* polar orthorhombic (Pca21) ZrO2 with Er on 6.25% of the cation sites and compensating vacancies on 1.56% of the O sites, stress-free, one quasi-random Zr30Er2O63 cell: r2SCAN+rVV10 (remark: not checked against measurements) bulk modulus K (VRH) 208 GPa, shear modulus G (VRH) 100 GPa
* InGaZnO<sub>4</sub> (amorphous), O atom (bonded to 2 In, 1 Ga and 1 Zn at 1.86 to 2.27 Å), defect-free, melt-quenched sample 1: DFT-r2SCAN (remark: such values missed their lab check; a learned potential made the glass) NQCC C_Q for ¹⁷O 1.75 MHz, electric field gradient asymmetry parameter 0.81
* amorphous Al2O3 with 7.2 OH per nm², reaction O-H* + MoOF4 → O-MoOF3* + HF, 1.11 nm² cell: r2SCAN+rVV10 (remark: this method missed its lab check on barriers; one patch of a glass that a learned potential made; other bonds change too; the slab has a lower form) ΔE‡ relative to the separated reactants -1.33 eV
* clean Si(001)-2×1, calculated in a cell of four dimers, neutral Ge atom on Si's site, 1.18 nm² supercell: rev-vdW-DF2//r2SCAN+rVV10 (remark: r2SCAN+rVV10 missed its lab check) segregation energy from the ninth atomic layer to the top atomic layer (negative if favourable) -0.42 eV, segregation energy from the ninth atomic layer to the second atomic layer (negative if favourable) -0.05 eV, segregation energy from the ninth atomic layer to the third atomic layer (between the dimer rows) (negative if favourable) -0.05 eV, segregation energy from the ninth atomic layer to the third atomic layer (under a dimer row) (negative if favourable) 0.02 eV, segregation energy from the ninth atomic layer to the fourth atomic layer (between the dimer rows) (negative if favourable) -0.04 eV, segregation energy from the ninth atomic layer to the fourth atomic layer (under a dimer row) (negative if favourable) 0.02 eV
* diamond-cubic Ge in Fd-3m, S substitutional: DFT-r2SCAN number of unpaired electrons (q = +2) 0.0, number of unpaired electrons (q = +1) 1, number of unpaired electrons (q = 0) 0.0, local magnetic moment on the S atom in charge state +1, within its PAW sphere 0.10 μB
* monoclinic HfO<sub>2</sub>(-111) with hydroxyl coverages of 2.3 OH/nm² (terminal) and 2.3 OH/nm² (bridging), reaction O-H* + (O)2Hf(NMe2)2* → (O)3Hf(NMe2)* + HNMe2 (later ligand exchange; following O-H* + Hf(NMe2)4 → O-Hf(NMe2)3* + HNMe2 and then O-H* + O-Hf(NMe2)3* → (O)2Hf(NMe2)2* + HNMe2; the grafted Hf is bonded to four O of the surface), 1.31 nm² surface cell: transition-state theory on HSE06-D3(BJ)//r2SCAN+rVV10 (remark: r2SCAN+rVV10 missed its lab check on barriers; may be largely strain; the products lie above the transition state) log10 of the rate coefficient in s⁻¹ for crossing the barrier from the path's starting point at 100 °C 3.6, log10 of the rate coefficient in s⁻¹ for crossing the barrier from the path's starting point at 200 °C 5.5, log10 of the rate coefficient in s⁻¹ for crossing the barrier from the path's starting point at 300 °C 6.7, log10 of the rate coefficient in s⁻¹ for crossing the barrier from the path's starting point at 400 °C 7.5
* RuCl on Al-terminated RuAl(100): rev-vdW-DF2 smallest bond length between Ru of the adsorbate and Al of the surface 2.47 Å, shortest Ru(adsorbate)–Ru(surface) bond length 3.04 Å, d(Ru–Cl) in the adsorbate 2.23 Å
* gaseous FeCp(SiH3)(CO)2⁻, doublet, anion of: dicarbonyl(cyclopentadienyl)(silyl)iron: ωB97X-D3(BJ) minimum C-Fe-Si angle 84 degrees, largest carbon–iron–silicon bond angle 88 degrees, Cg–Fe–Si angle (Cg = Cp ring centroid) 120 degrees
* Y<sub>3</sub>Pd<sub>4</sub> in R-3, r2SCAN lattice parameters and atomic positions: DFT-HSE06 Sharvin conductance per unit area through the (0001) plane 0.309 ×10¹⁵ S/m², Sharvin conductance per unit area through the (10-10) plane 0.289 ×10¹⁵ S/m², Sharvin conductance per unit area through the (11-20) plane 0.291 ×10¹⁵ S/m², Sharvin conductance per unit area through the (10-11) plane 0.302 ×10¹⁵ S/m²
* one Mo adatom on free-standing monolayer h-BN with a Stone-Wales defect, adsorption from the upper side, relaxed: r2SCAN+rVV10 (remark: the atom heals the defect) Bader charge on the Mo atom 0.06 e, μ_Mo (Hirshfeld) 5.71 μB, N↑ − N↓ 6 μB, nearest-neighbour Mo–N distance 3.03 Å, nearest-neighbour Mo–B distance 3.33 Å
* CH<sub>2</sub>CO* → CHCO* + H* on Ir(111): rev-vdW-DF2 (remark: not checked against measurements) ΔE of reaction with adsorbates at infinite separation -0.23 eV
* TiSi<sub>2</sub> in Fddd, substitutional Ge on the Si site at a stacking fault on the (001) plane, shift vector 1/4[110], axes chosen so that b is shortest, a intermediate and c longest: DFT-r2SCAN Bader charge on Ge at the site closest to the fault plane -0.65 e, nearest-neighbour distance of Ge at the site closest to the fault plane 2.571 Å, QTAIM charge of Ge at a site remote from the fault -0.65 e, Ge nearest-neighbour distance far from the fault plane 2.561 Å, relaxation volume at a bulk-like site far from the fault plane 2.5 Å³
* gaseous InH2⁺, singlet, cation of: indium dihydride: ωB97X-D3(BJ) zero-point vibrational energy 0.337 eV
* clean Si(001)-2×1, with its top two layers of Ge, neutral Sn atom on Si's site, 2.36 nm² cell: RPBE//r2SCAN+rVV10 (remark: r2SCAN+rVV10 missed its lab check; includes a rearrangement of the surface) E(layer 3, under a dimer row) − E(layer 9) -0.35 eV
* pristine Cu(111), reaction HBpin → C6H12BO2* + H* (by C-H scission; HBpin = pinacolborane), lateral cell area 0.88 nm², under 10 Pa of gas: transition-state theory on rev-vdW-DF2//r2SCAN+rVV10 (remark: this method missed its lab check on sticking probabilities; with estimated vibrations) log k (base 10, k in s⁻¹) for the surface reaction from the adsorbed state at 250 °C 0.1
* water-induced Si–O bond scission in aqueous Si(OSiH<sub>3</sub>)<sub>2</sub>F-OSiH<sub>3</sub> (a molecular model of SiO<sub>2</sub>), associative mechanism, in pure water, 3 extra water molecules treated explicitly: r2SCAN-D4/SMD//B3LYP-D4 (remark: this method missed its lab check; in ωB97M-V/SMD it lies below a neighboring minimum, so is no barrier from that side) Gibbs free energy of TS3 (H transfer) relative to the separated reactants at 25 °C 42.6 kJ mol⁻¹